Crystal & Space group & System & Theory & Remark & d$_{min}$(B–Ge), q = -1 [Å] & off-center distance of the B dopant, charge state -1 [Å] & d$_{min}$(B–Ge), q = -3 [Å] & off-center distance of the B dopant, charge state -3 [Å] \\
\hline
Ge4Se3S & P-1 & B on Se's site, an ordered alloy, on the 2i site with 3 Ge neighbours at a mean 2.56 Å & HSE06 & this charge state isn't settled & 2.07 & 0.29 & 2.10 & 0.22 \\